| compound | space group | theory | remark | result |
|---|---|---|---|---|
| Cs$_2$PtF$_6$ (caesium hexafluoroplatinate(IV)) | No. 164 | r²SCAN+rVV10 | - | calculated band gap 3.27 eV |
| CaMg$_2$F$_6$ | No. 12 | DFT (r2SCAN) | - | density ρ 2.87 g cm⁻³; E$_{compound}$ − E$_{competing}$ phases 41 meV atom⁻¹; energy of cohesion 5.13 eV per atom |
| CsScW$_2$O$_8$ | No. 164 | r²SCAN+rVV10 | - | bulk modulus K 34 GPa |
| NbO$_2$I | No. 62 | hybrid DFT (HSE06) | - | calculated band gap 1.72 eV |
| Mg$_2$AsN$_3$ | No. 36 | Boltzmann equation in r²SCAN | - | Wigner coherence term as a fraction of the total lattice thermal conductivity at 300 K (r2SCAN, Boltzmann transport) 0.59 %; κ$_L$ anisotropy (max/min) at 300 K from the r²SCAN phonon BTE 1.27; smallest principal value of the lattice thermal conductivity tensor at 300 K from the Boltzmann transport equation with r²SCAN 39.84 W/m·K; average relative linewidth ⟨Γ/ω⟩ at 300 K from the r2SCAN phonon Boltzmann equation 0.60 %; mean phonon thermal conductivity at 300 K calculated with the r2SCAN functional 44.4 W/m·K |
| In4SbS8 | Cm | r²SCAN+rVV10 | the magnetic order is undecided | total magnetic moment per atom 0.08 μ_B/atom |
| GeAsSe | No. 52 | AMSET without the carriers' screening of phonons (r²SCAN's bands fitted to HSE06's, with spin-orbit coupling) | - | AMSET-calculated hole mobility μ$_h$ at 600 K 4 cm²/Vs; maximum p-type power factor at 600 K from AMSET 8.1 μW/(cm K²); thermoelectric power from AMSET for 10¹⁹ holes/cm³ at 600 K 545 μV/K; peak p-type ZT at 600 K with an assumed lattice thermal conductivity 0.42; μ$_h$ (AMSET, 600 K, second-best axis) 4 cm²/Vs; Fröhlich scattering rate for holes in the pristine material at 600 K 170.6 per ps |
| Heusler Ni$_2$MnSn | - | r²SCAN+DMFT at 600 K with a fixed double counting, paramagnetic, with an assumed rate for phonons | sensitive to the assumed scattering | paramagnetic DMFT Seebeck coefficient at 600 K 21 μV/K |